First-principles data

According to r²SCAN+rVV10, FeSeS (P21/c, No. 14) has a mean atomic volume of 14.8 Å³/atom.